First-principles data

Task: estimate the PET-OMat-S+D3(BJ) (machine-learned potential) result for substitutional iodine on the selenium site (I_Se) (site 5 of 5) in Sn₃Zr₂S₅Se₅ [P3m1, no. 156] (substituted fraction x = 1/15).
Answer: ΔE_sub -0.17 eV

Q: What does PET-OMat-S (machine-learned potential) give for Mn substituting for Co in FeCoHfSi2 [I-4m2] (1 in 5)?
A: The ΔE_sub is 0.60 eV.

Task: estimate the rev-vdW-DF2 result for substitutional selenium on the tellurium site (Se_Te) (5-fold site) in lanthanum telluride La₄Te₇ [Cmm2, no. 35] (substituted fraction x = 1/21) (remark: doubtful: it includes the strain energy of another functional's geometry).
Answer: ΔE_sub -0.51 eV

Q: What does optB88-vdW give for substitutional calcium on the magnesium site (Ca_Mg) in Mg-Sc-Ir compound MgSc₃Ir₂ [P4/mmm, no. 123] (substituted fraction x = 1/4) (remark: doubtful: it includes the strain energy of another functional's geometry)?
A: The ΔE_sub is 0.68 eV.